DD-PBE0 run on KAuS₂ in P4/mbm, no. 127 finished: theoretical band gap = 2.23 eV
SCAN+rVV10 run on CaCu2Al, (11-20) film, about 10 Å thick, with Sn for the outermost Al finished: theoretical band gap = 0.00 eV